1. LuLi3F6 (R3, rhombohedral), gap: HSE06, wavelength: 589, thickness: 500: an independent-particle absorption spectrum (r2SCAN+rVV10, shifted to HSE06's gap) ν_d 116.7
2. AcBO3 (P2_1/m, monoclinic): r2SCAN meta-GGA magnetic moment per atom 0.00 μB/atom
3. Ac3IrPt2Sn3 (P-62m): r2SCAN meta-GGA formation enthalpy -1.03 eV/atom
4. LiSbO2 (C2/c, monoclinic): HSE06 hybrid DFT calculated band-gap energy 1.83 eV
5. Rh3ScC (Pm-3m, cubic): r2SCAN meta-GGA density ρ 9.01 g/cm3, ΔE vs. competing phases 75 meV atom⁻¹, cohesive energy (E_coh) 6.14 eV/atom, Fermi-level density of states 0.09 per eV per atom
6. BiAuCa2 (Fm-3m, cubic): DFT (PBE) density ρ 7.30 g/cm3, cohesive energy (E_coh) 3.19 eV/atom, Fermi-level density of states 0.01 per eV per atom
7. ScHfBTe (P63mc): r2SCAN meta-GGA magnetic moment per atom 0.00 μB/atom
8. AgHg2AsI2 (I-42d): r2SCAN+D4 magnetic moment per atom 0.00 μB/atom
9. Cr2YSi2C (P4/mmm, tetragonal): r2SCAN meta-GGA largest local moment 1.35 μ_B, saturation magnetic polarisation J_s 0.00 T, unsigned degree of spin polarisation at E_F 0.0 %, E(lowest non-FM order) − E(FM) -18 meV per magnetic atom
10. Li3PO2S2 (Pca21), gap: G0W0: the Bethe-Salpeter equation (on r2SCAN's bands, from G0W0's gap) calculated excitation energy of the lowest bright exciton (using the G0W0 quasiparticle gap) 5.22 eV
11. Hg2Br (C2/m, monoclinic): r2SCAN+rVV10 volume per atom 31.5 Å3/atom
12. BiKF4 (Pmmn, orthorhombic): r2SCAN meta-GGA formation enthalpy -2.77 eV/atom